Relaxed structures from a DFT study of interstitial C near the interface of SiO2 on Si3N4

They can include metastable forms and reference structures, such as a clean host or a free molecule. Learned potentials proposed many of the starting structures, and made any amorphous part.

A periodic cell (CH22N162O150Si194, charge -2), relaxed in HSE06:
529
Lattice="11.3 11.3 0 -11.3 11.3 0 0.0291 0.0511 25.4063" pbc="T T T"
O -5.016 10.147 0.124
Si -1.589 14.273 0.095
Si -4.465 8.63 0.227
O 6.261 10.14 0.177
Si 6.877 8.633 0.3
Si -8.088 9.729 0.304
Si 3.191 9.751 0.322
O 10.515 10.63 0.327
N 1.731 17.74 0.302
O -2.297 5.867 0.38
N 1.763 6.487 0.373
N -0.613 7.875 0.433
O -0.97 10.607 0.374
N -0.616 19.202 0.432
O -2.661 17.587 0.582
Si -1.7 2.244 0.711
N -7.123 8.367 0.808
O -0.065 14.54 0.792
O 4.972 17.233 0.792
O -0.25 2.944 0.949
N 4.158 8.413 0.87
N 1.639 9.291 0.857
N 1.666 20.557 0.856
O 4.862 6.011 0.995
Si 1.031 13.373 0.985
Si 1.124 2.028 1.078
N -7.535 11.15 1.076
N 3.753 11.168 1.095
Si 6.078 16.099 1.093
N -3.026 3.094 1.31
Si 5.477 10.923 1.307
Si -5.776 10.969 1.259
N -2.806 14.277 1.339
Si 3.404 15.082 1.332
Si -5.302 16.185 1.284
Si 3.432 3.836 1.39
Si -1.311 6.626 1.414
N -5.051 12.422 1.515
Si -1.392 18.023 1.47
N 6.238 12.353 1.639
O 2.487 13.785 1.637
O 2.511 2.544 1.721
N 5.034 14.821 1.746
N -4.686 7.966 1.814
N 9.232 12.167 1.846
N 6.616 7.992 1.897
Si -0.905 11.135 1.949
Si 10.602 11.136 1.897
N -6.287 14.866 1.861
Si 1.457 17.425 1.931
N -0.121 5.523 2.019
Si 1.494 6.158 1.993
Si -3.437 12.797 2.044
N -0.191 16.897 2.016
Si 7.745 12.901 2.099
N 0.648 0.894 2.233
N 0.425 12.308 2.177
N 2.64 16.247 2.311
N 2.647 4.97 2.374
N -4.225 5.285 2.434
Si -6.268 8.448 2.358
Si 5.016 8.453 2.42
N -2.41 11.6 2.416
Si 1.267 9.22 2.558
N -4.213 16.567 2.561
Si 1.301 20.495 2.554
Si -5.739 13.46 2.706
Si 5.483 13.473 2.738
Si -3.296 3.903 2.81
N -6.087 10.084 2.773
N 5.172 10.096 2.835
Si -3.243 15.134 2.764
Si -3.929 6.93 2.941
N -2.178 7.099 2.899
N -0.31 9.781 2.854
Si -7.537 11.035 2.868
Si 3.719 11.054 2.882
N -0.32 21.078 2.854
Si -3.905 18.227 3.013
N -2.167 18.488 3.013
H -1.03 20.366 2.989
N 1.465 7.566 3.09
H -1.03 9.102 3.056
N 1.473 18.848 3.053
N -4.204 13.826 3.374
N 7.045 13.86 3.43
Si -0.366 15.962 3.446
Si -0.347 4.63 3.465
H 3.608 6.924 3.506
N -8.919 10.189 3.497
N 2.341 10.228 3.487
H 3.568 18.286 3.46
N -6.983 12.568 3.63
N 4.264 12.591 3.639
N -1.836 3.856 3.745
N -6.905 7.518 3.675
N 4.384 7.524 3.738
N 0.829 14.775 3.75
N -1.836 15.222 3.748
Si 0.692 1.701 3.839
N 0.838 3.433 3.776
H -1.654 12.468 3.782
Si 0.583 13.05 3.794
Si 2.331 15.563 3.842
Si 2.339 4.251 3.883
H -1.584 1.89 4.115
N -0.854 1.285 4.457
Si -1.669 6.728 4.53
N -0.922 12.661 4.499
N -4.495 7.38 4.572
N 6.813 7.381 4.643
Si -1.654 18.021 4.613
N -0.161 6.012 4.651
Si 1.323 6.938 4.729
N 2.424 17 4.711
N -0.137 17.324 4.67
Si 1.334 18.235 4.703
N 2.387 5.678 4.763
N -9.345 12.447 4.896
N 1.879 12.476 4.871
N 3.397 3.53 5.018
N 3.386 14.839 4.987
N -2.881 5.561 5.123
Si -6.078 7.213 5.14
Si -9.413 10.722 5.078
Si 1.839 10.75 5.069
Si -7.771 13.165 5.085
Si 3.449 13.176 5.087
Si 5.229 7.22 5.193
H -3.891 13.745 5.166
H 7.406 13.768 5.203
N -2.842 16.861 5.227
Si -2.276 15.287 5.437
Si -2.288 4.03 5.461
N 0.298 10.397 5.685
N 0.32 21.722 5.673
N -2.059 7.787 5.846
Si -1.034 11.628 5.78
Si 10.27 11.609 5.783
Si -3.538 6.859 5.915
Si 3.291 16.299 5.94
N -2.049 19.085 5.921
Si 3.292 4.994 5.976
N -3.287 14.019 5.957
N 8.053 14.014 5.964
N 4.853 16.969 6.008
Si -3.528 18.149 5.981
N 4.844 5.679 6.052
N 1.832 7.706 6.229
N -8.243 10.152 6.236
N 3.039 10.158 6.21
N 1.85 19.011 6.201
N -2.388 10.688 6.288
N 8.907 10.688 6.288
H -0.382 16.169 6.306
H -0.475 5.013 6.371
H -5.757 10.669 6.421
H 5.531 10.694 6.395
N -6.252 8.277 6.545
N 5.035 8.297 6.582
N -1.079 15.498 6.608
N -1.144 4.31 6.662
N -7.131 12.838 6.681
N 4.132 12.842 6.666
Si -7.959 8.531 6.784
Si 3.323 8.545 6.798
Si -2.022 9.092 6.891
Si 4.251 11.139 6.938
Si -2.026 20.397 6.929
Si -7.029 11.138 6.96
N -0.578 0.856 7.32
N -0.577 12.151 7.326
N 2.267 5.174 7.392
N -4.316 6.56 7.392
Si 0.334 10.633 7.377
N 2.262 16.475 7.357
Si 5.776 16.577 7.415
N -4.333 17.872 7.449
Si 0.353 21.948 7.375
Si -3.852 13.796 7.539
Si 7.453 13.797 7.549
Si -5.53 16.58 7.457
N 6.047 14.847 7.64
Si 1.818 6.797 7.748
N -3.625 9.167 7.74
Si -3.336 10.901 7.741
Si 7.958 10.909 7.745
N -5.257 14.853 7.678
Si 1.818 18.1 7.721
Si -4.991 8.141 7.835
N 7.664 9.183 7.765
Si 6.295 8.155 7.868
N -4.522 12.173 7.92
N 6.775 12.178 7.907
N -0.56 9.282 7.966
N -0.549 20.609 7.968
N -9.677 11.518 8.146
N 1.617 11.495 8.143
Si -6.637 13.847 8.084
Si 4.658 13.845 8.057
Si -1.059 3.8 8.249
Si -1.047 15.075 8.216
N 0.572 3.162 8.286
N 3.145 7.703 8.335
N 0.589 14.445 8.298
N 3.153 18.997 8.315
Si 0.52 1.498 8.412
Si 0.526 12.784 8.415
N -2.389 2.722 8.514
N -2.39 14.017 8.508
Si 1.948 4.066 8.64
Si 1.951 15.369 8.616
N -7.095 10.846 8.692
N 4.202 10.84 8.673
N 4.889 16.846 8.835
N 4.873 5.545 8.872
N -8.048 14.383 8.886
N 3.261 14.397 8.865
N 0.583 18.263 8.935
N 0.577 6.951 8.958
N -2.441 11.168 9.185
N 8.851 11.18 9.188
Si -5.648 11.673 9.228
Si 5.643 11.667 9.215
Si 0.234 8.607 9.304
Si 0.245 19.913 9.296
Si 4.276 7.026 9.447
Si -8.709 10.974 9.426
Si 2.589 10.965 9.421
Si 4.286 18.319 9.42
N -5.696 8.149 9.451
N 5.589 8.161 9.482
N -1.083 4.857 9.602
Si -1.902 12.761 9.578
Si 9.398 12.766 9.586
N -1.077 16.159 9.554
H -6.049 16.295 9.633
H 5.255 16.282 9.591
N -6.219 13.155 9.71
N 5.079 13.156 9.683
N 1.692 9.546 9.87
N 1.696 20.853 9.864
N -0.221 1.263 9.974
N -0.221 12.551 9.976
H -1.943 4.863 10.128
H -1.954 16.198 10.05
N 1.703 4.826 10.179
Si 0.244 5.739 10.212
N 1.706 16.137 10.151
Si 0.243 17.041 10.179
N -4.847 10.653 10.298
N 6.442 10.664 10.306
Si -7.742 13.596 10.414
Si 3.557 13.599 10.388
Si -3.261 11.181 10.67
Si 8.03 11.192 10.675
N -8.897 12.293 10.671
N 2.408 12.293 10.657
Si -5.437 9.138 10.826
N -0.386 8.684 10.903
Si 5.854 9.149 10.852
N -0.387 19.985 10.89
N 3.858 6.493 11.046
N -2.863 12.873 10.987
N 8.439 12.883 10.992
N 3.86 17.793 11.015
H -2.495 18.347 11.023
H -2.493 7.049 11.052
Si 2.927 16.323 11.331
Si 0.656 0.852 11.363
Si 2.927 5.019 11.356
Si 0.656 12.142 11.364
Si 1.187 9.204 11.467
Si 1.182 20.509 11.458
N -7.625 14.773 11.714
N 3.693 14.786 11.674
Si -1.314 7.543 11.776
N -0.13 17.549 11.824
Si -1.319 18.838 11.754
N -0.13 6.249 11.852
O -4.26 8.736 11.91
O 7.046 8.738 11.915
N -6.83 9.17 11.9
N 4.47 9.17 11.939
N -2.599 10.741 12.218
N 8.706 10.748 12.216
Si -7.529 7.631 12.296
Si 3.769 7.63 12.331
N -10.342 10.67 12.273
N 0.981 10.668 12.282
N 2.042 8.005 12.407
N 2.046 19.31 12.39
Si -2.214 12.447 12.487
Si 9.098 12.454 12.488
N -0.502 1.58 12.595
N -0.516 12.853 12.597
O 2.236 5.409 12.788
O 2.235 16.712 12.765
Si 1.159 6.609 12.941
O -5.68 16.034 12.934
O 5.665 16.041 12.868
Si 1.157 17.913 12.916
Si -3.862 9.925 12.988
Si 7.452 9.92 12.994
N 6.102 11.039 13.045
N -5.205 11.054 13.03
Si -6.756 14.828 13.249
Si 4.594 14.83 13.183
N -1.664 8.176 13.326
Si -6.681 10.232 13.3
Si 4.621 10.233 13.339
N -1.683 19.463 13.306
H -1.114 9.008 13.509
O -8.019 11.125 13.511
O 5.477 13.536 13.517
H -1.117 20.282 13.499
O 3.278 11.123 13.559
O -5.864 13.54 13.592
N -6.616 7.035 13.716
O -3.235 12.905 13.694
O 8.076 12.905 13.689
N 4.675 7.044 13.763
Si -9.578 10.742 13.787
Si 1.715 10.723 13.814
Si -5.25 5.959 13.862
O -3.81 6.758 13.858
Si 6.537 12.427 13.948
Si -5.273 17.253 13.918
O -3.825 18.044 13.9
Si -4.777 12.43 13.959
O 1.354 14.217 14.022
Si 0.134 1.871 14.13
Si 0.161 13.143 14.11
O 1.206 3.068 14.192
O 0.863 6.867 14.527
Si -2.868 7.943 14.515
O 0.836 18.194 14.493
Si -2.863 19.234 14.52
O 3.615 3.726 14.611
N -3.725 9.432 14.64
N 7.595 9.433 14.645
O -10.356 11.858 14.619
O 3.69 15.008 14.556
O 1.572 9.393 14.683
O 0.872 11.79 14.656
O 1.55 20.724 14.671
N -6.446 9.522 14.874
N 4.873 9.531 14.918
O -1.021 2.15 15.2
Si -6.762 7.889 15.209
O -0.908 13.603 15.207
O -5.048 5.146 15.259
Si 4.551 7.9 15.26
Si 2.322 14.522 15.297
O -5.079 16.443 15.321
Si 2.263 3.275 15.416
Si 1.555 19.315 15.44
Si 1.568 7.997 15.473
O -4.909 11.809 15.468
O 6.401 11.826 15.466
Si -5.017 10.169 15.618
Si 6.317 10.182 15.629
O 3.086 7.598 15.85
O 3.07 18.891 15.788
O -2.175 7.749 15.958
O -2.139 19.053 15.95
O -8.84 13.161 16.237
O 2.456 13.154 16.214
O 1.549 15.651 16.196
O -5.646 7.365 16.289
O 5.676 7.375 16.333
O 1.536 4.336 16.458
Si -4.941 5.936 16.66
Si -4.912 17.247 16.711
Si -1.027 1.961 16.797
O -0.783 5.773 16.819
Si -0.966 13.372 16.803
O -0.712 17.104 16.817
O 0.856 8.224 16.893
O 0.871 19.541 16.875
O -2.49 12.99 17.091
Si -1.985 6.769 17.227
O -5.169 9.92 17.223
O 6.232 9.938 17.238
O 8.799 12.774 17.161
Si -1.934 18.075 17.222
O 0.136 0.96 17.27
O -3.461 6.074 17.307
O 0.129 12.292 17.277
Si 0.366 15.989 17.277
O -3.405 17.37 17.297
Si 0.216 4.642 17.4
Si -9.56 12.19 17.375
Si 1.736 12.194 17.371
O -0.724 3.347 17.527
O -9.29 10.571 17.49
O 1.975 10.566 17.491
O -0.565 14.714 17.572
O 5.492 16.364 17.658
O -5.744 16.41 17.768
Si 1.242 9.238 18.114
Si 1.273 20.539 18.104
O -6.564 14.103 18.424
O 4.748 14.059 18.367
Si -3.27 13.074 18.495
Si 8.019 13.051 18.538
O 7.334 14.518 18.526
O -1.622 7.474 18.649
Si 5.898 10.727 18.623
Si -5.428 10.764 18.592
O -4.407 11.977 18.554
O 1.07 16.419 18.642
O -1.583 18.785 18.647
O 4.438 11.412 18.721
O 6.882 11.97 18.722
O 2.352 12.85 18.721
O -8.987 12.876 18.726
O -3.971 14.525 18.665
Si 5.864 15.186 18.684
O -0.188 9.657 18.751
O -6.87 11.475 18.774
Si -5.435 15.209 18.789
O -0.155 20.96 18.751
O 0.591 5.061 18.896
Si 3.917 12.896 19.13
O 2.127 8.393 19.203
Si -7.43 12.948 19.156
O 2.188 19.703 19.172
Si -1.298 8.795 19.561
O -2.177 12.654 19.589
Si -1.272 20.103 19.566
O 9.086 12.784 19.708
O -2.717 9.52 19.779
O 8.599 9.505 19.811
O 6.088 9.798 19.937
O -5.218 9.859 19.921
O 5.859 15.959 20.091
O 3.851 6.537 20.201
O -5.516 15.943 20.214
Si 1.054 16.185 20.244
O 3.935 17.857 20.203
Si 0.744 4.95 20.501
Si 2.529 7.448 20.483
Si 2.59 18.752 20.451
O 2.21 15.112 20.59
O 1.847 3.792 20.727
O 4.107 13.307 20.678
O -7.37 13.397 20.701
O -0.352 15.557 20.727
O 1.418 17.677 20.807
O 1.326 6.42 20.905
Si -3.892 9.846 20.86
Si 7.406 9.787 20.894
Si 4.963 16.909 21.048
Si 4.855 5.617 21.11
O -0.678 8.66 21.064
O -0.641 20.015 21.066
Si -2.235 12.238 21.155
Si 9.005 12.261 21.239
O -0.642 4.531 21.288
O -3.582 11.343 21.445
Si 3.138 3.237 21.529
O -1.016 11.257 21.522
O 7.712 11.286 21.494
Si 3.378 14.491 21.518
O 10.286 11.342 21.575
O 2.908 8.407 21.739
O 2.897 19.723 21.717
O -2.12 13.683 21.844
O -5.409 6.562 21.923
O 3.996 4.537 21.964
O 5.751 6.569 22.02
O -4.007 8.748 22.041
O 8.988 13.676 22.03
O 4.244 15.786 21.968
O 7.267 8.684 22.064
Si -0.431 9.89 22.136
Si -0.898 14.745 22.052
Si -0.423 21.244 22.137
O 1.147 10.204 22.337
O -10.144 10.253 22.343
Si -1.263 3.545 22.467
O 0.304 13.808 22.605
O 2.899 13.743 22.84
O -8.646 13.765 22.834
Si -4.466 7.428 22.895
O -0.014 2.705 23.025
Si 6.791 7.378 22.957
Si -9.098 9.181 22.958
Si 2.207 9.166 22.976
O -1.245 15.887 23.086
O -3.202 6.502 23.316
O -3.288 17.738 23.392
O -1.131 9.46 23.515
O -1.151 20.8 23.499
Si 1.529 14.149 23.582
O 1.544 15.834 23.642
Si 1.41 2.959 23.707
O -2.016 4.319 23.674
O 1.467 4.633 23.767
O 1.28 8.114 23.794
O 1.255 19.449 23.775
O 3.648 17.824 24.003
O 3.69 6.541 24.083
O -8.074 9.808 24.053
O 3.22 9.812 24.071
C -1.988 15.473 24.246
N -5.232 7.787 24.377
Si -2.99 5.357 24.455
N 6.085 7.789 24.473
Si 2.537 5.514 24.635
Si 2.513 16.761 24.559
H 9.501 13.12 24.742
Si -3.119 16.702 24.682
O 1.462 13.129 24.839
O 1.496 1.903 24.929
O -4.403 4.762 25.036
Si -6.63 7.159 25.128
Si -1.394 9.282 25.105
H -1.442 12.894 25.111
Si -1.35 20.614 25.091
O 3.329 4.239 25.245
Si 4.681 7.187 25.235
O 3.348 15.53 25.2
O -4.569 16.148 25.24
O -2.905 8.808 25.251
Si 1.042 8.002 25.388
O 8.416 9.034 25.354
Si 1.038 19.28 25.365
